DFT results

## BiSbTe2O7 (C2/m)
DFT-PBEsol results
E − E(C2 ordering): 0.656 meV per atom

## monoclinic NiPdNa2O4 (P2/m), ↑↑↓ spin order
AM05 results
magnetic moment per atom: 0.08 Bohr magnetons per atom